Computed values

crystal	space group	theory	birefringence at the HSE06 level	refractive index from the HSE06 hybrid functional
BaSn2O3	Cmcm	HSE06, on the structure from r²SCAN+rVV10, of the electrons alone, at long wavelengths	0.039	2.174